ScIr2NiB (P4/mmm), neutral Ni-on-Sc antisite, 30-atom cell, from the pure elements | r2SCAN+rVV10 (remark: doubtful: it includes the strain energy of another functional's geometry) | E$_{f}$: 4.55 eV